First-principles data

LAK on r2SCAN geometries gives an In atom (neighbours O at 2.07, 2.11, 2.12, 2.15 and 2.24 Å; nearest metal Zn at 3.02 Å; 4.77 Å from the defect) at an O vacancy (charge +1; the missing O was bonded to 1 In and 3 Ga; nearest metals Ga at 2.0 Å, Ga at 2.3 Å, Ga at 2.4 Å, In at 2.5 Å and Ga at 3.7 Å) in amorphous InGaZnO₄ (remark: a learned potential made the glass; it may ionize in a larger cell; this form is never the stable one in HSE06) a s contribution to the local spin moment in the PAW sphere of 0.009 electrons, a p-orbital spin population in the atom's PAW sphere of 0.002 electrons and a local d spin magnetization in the PAW sphere of 0.000 electrons.